Calculations on tetragonal B2 N1 P1 (No. 115) (ε_[001] = -2%, uniaxial) with PBEsol yield a calculated band gap of 0.21 eV.
With PET-OMAD-S (machine-learned potential), we obtain for rhombohedral Bi1 K1 S1 Se1 (No. 160) an enthalpy of formation of -0.81 eV/atom.
Calculations on monoclinic Al8 Co1 Ni2 Pt1 (No. 12) with PBEsol yield an enthalpy of formation of -0.44 eV/atom.
With optB88-vdW, we obtain for cubic Ge1 In1 Ni1 (No. 216) an atomic volume of 18.2 Å^3/atom.
With PBEsol, we obtain for Ti2Co3Al (Cmmm) a lowest zone-centre optic mode frequency (negative when imaginary) of 141.2 1/cm.
Calculations on cubic F6 Hf1 Sr1 (No. 225) with HSE06+BSE yield a binding energy of the lowest Q = 0 exciton of 3.414 eV, a lowest optically allowed excitonic transition energy of 6.580 eV and a 589 nm refractive index with excitonic contributions included of 1.442.
With AM05, we obtain for cubic Ba1 Zn1 (No. 221) a D(E) averaged from about 0.2 eV below to about 0.2 eV above E$_F$ of 0.759 states/eV per atom and a Fermi velocity averaged over the Fermi surface of 6.222 10⁵ m/s.
With PBEsol, we obtain for tetragonal Li1 N2 Ta1 (No. 122) (remark: without LO-TO splitting) a highest Γ-point phonon frequency of 917 1/cm.
Calculations on tetragonal Cd3 S5 Zn2 (No. 119) with HSE06 (remark: doubtful: it includes the strain energy of another functional's geometry) yield an enthalpy of formation of -0.81 eV/atom.
With r2SCAN, we obtain for tetragonal Nb1 O4 Y1 (No. 141) (remark: without LO-TO splitting) a highest Γ-point phonon frequency of 907 1/cm. In experiments on Nb1 O4 Y1 (M fergusonite (monoclinic), C2/c), the highest zone-centre phonon is 815 cm⁻¹ (powder, Raman-active modes only, Raman spectroscopy).
Calculations on Ti3Sn (Pm-3n) with LDA yield a D(E) averaged from about 0.2 eV below to about 0.2 eV above E$_F$ of 1.610 states/eV per atom.
With LDA, we obtain for cubic Au1 In8 Ni3 (No. 221) an atomic volume of 19.4 Å^3/atom.
Calculations on ZnBr3 (C2) (on the lattice of CdBr3) with r2SCAN (remark: doubtful: it relaxed to a cell whose proportions differ from the given one's by over 8%) yield a calculated band gap of 2.57 eV.
Calculations on orthorhombic Ca2 In1 Zn2 (No. 71) with PET-MAD-S 1.6 (machine-learned potential) yield a lowest zone-centre optic mode frequency (negative when imaginary) of 82.10 1/cm.
With LDA, we obtain for tetragonal Lu6 O2 Pb3 (No. 139) (remark: without LO-TO splitting) a highest Γ-point phonon frequency of 394 1/cm.
With PET-OMat-S (machine-learned potential), we obtain for tetragonal Mg1 Ni1 P1 (No. 139) (remark: without LO-TO splitting) a highest Γ-point phonon frequency of 360 1/cm.